Calculated properties

Cd5In2Te8 (space group I-4m2) by r2SCAN meta-GGA → incompressibility 32 GPa
CaMg2P2 (space group P-3m1) by r²SCAN+rVV10 → incompressibility 63 GPa
Ti2PdC (space group P63/mmc) by r2SCAN meta-GGA → incompressibility 182 GPa
Mn2Co3Si (space group Cmmm) by r2SCAN meta-GGA → incompressibility 210 GPa